Calculations on Mg4ZrTi3O12 (P-1) with MACE-MPA-0 (machine-learned potential) (remark: doubtful: the cell and its end members may not have kept one structure) yield an energy of mixing from MgTiO3 and MgZrO3 in the Pnma structure of 8.491 meV/atom.
Calculations on Mg2 O6 Ti1 Zr1 (P2₁/c) with rSCAN (remark: doubtful: it includes the strain energy of another functional's geometry) yield an energy of mixing from MgTiO3 and MgZrO3 in the Pnma structure of 13.16 meV/atom.
Calculations on Mg4 O12 Ti1 Zr3 (P1̄) with rigid-ion Morse (force field) (remark: doubtful: the cell and its end members may not have kept one structure) yield an energy of mixing from MgTiO3 and MgZrO3 in the Pnma structure of 6.487 meV/atom.